formula, symmetry, case, theory, remark, result
BaP, C2/m, -, LDA, doubtful: it includes the strain energy of another functional's geometry, energy of formation -1.03 eV/atom
Zn2HgMgSe4, P-4m2, biaxially strained by -4.5% in the (001) plane, PET-OMat-S (machine-learned potential), -, "energy relative to the unstrained cell 20.01 meV/atom; mean in-plane stress, positive in tension -2.809 GPa"
Ca2YSbO6, R3, -, r²SCAN, -, mean electron mass 0.48 m_e
NbWTa, Amm2, -, SevenNet-0 (machine-learned potential), without LO-TO splitting, top optical phonon 182 cm-1
MgSiAs2, Pna21, -, PET-MAD-S 1.6 (machine-learned potential), -, shear modulus (Hill average) 30.95 GPa; Young's modulus (Hill average) 79.36 GPa; Poisson's ratio (Hill average) 0.282; longitudinal speed of sound in a polycrystal 5.351 km/s; transverse speed of sound in a polycrystal 2.948 km/s; elastic Debye temperature 341.1 K
Zn3S2Te, P63mc, -, r²SCAN, -, lowest optical phonon at the zone centre (negative if imaginary) 30.87 cm⁻¹; mean lattice thermal conductivity at 300 K 9.206 W/(m K); lattice thermal conductivity across the c axis at 300 K 10.14 W/(m K); lattice thermal conductivity along the c axis at 300 K 7.343 W/(m K); mean lattice thermal conductivity at 300 K with a single isotope of each element 9.574 W/(m K)
Pd2La2Si, Immm, -, WC, -, computed band gap 0.00 eV
BiTl4Sb3, I4/mmm, -, LDA, without LO-TO splitting, top optical phonon 87 cm-1
Sr2ZnO3, Immm, -, MACE-MPA-0 (machine-learned potential), -, shear modulus (Hill average) 48.07 GPa; Young's modulus (Hill average) 123.4 GPa; Poisson's ratio (Hill average) 0.283; longitudinal speed of sound in a polycrystal 5.516 km/s; transverse speed of sound in a polycrystal 3.033 km/s; elastic Debye temperature 405.5 K
HgZnSTe, I212121, +0.75% uniaxial strain along [001], r²SCAN, -, lattice constant a 5.907 Å; lattice constant b 5.972 Å; lattice constant c 12.22 Å; density 6.558 g/cm³; mean distance to the nearest neighbour 2.496 Å; shortest distance from S to its first shell of neighbours 2.347 Å
CdPb3Te4, P4/mmm, -, PBEsol, without LO-TO splitting, top optical phonon 119 cm-1
InRh3, Pm-3m, -, SG4, -, volume 14.9 Å³/atom